When an O atom (bonded to 2 In and 1 Zn at 1.91 to 2.10 Å) in amorphous InGaZnO4 (defect-free, quenched sample 1) is calculated with LAK on r2SCAN geometries (remark: such values missed their lab check; a learned potential made the glass), the ¹⁷O NMR quadrupolar coupling parameter C_Q is 5.06 MHz.